Simulation summary

crystal & space group & case & theory & remark & result \\
\hline
orthorhombic Hf3Pd3Al2 & Cmcm & slab: large & r²SCAN & +2.35 eV on another face & r²SCAN adsorption energy difference ΔE_H* − ΔE_N* 1.694 eV \\
antiperovskite Ba3SnO & - & - & r²SCAN+rVV10 & - & elastic shear modulus 29 GPa; Young's modulus 71 GPa \\
Zr9VO20 & P1 & - & r²SCAN+U & - & bulk modulus 144 GPa \\
monoclinic Ag32Zr8OSe31 & Cm & - & HSEsol & - & magnetization M 0.00 Bohr magnetons per atom \\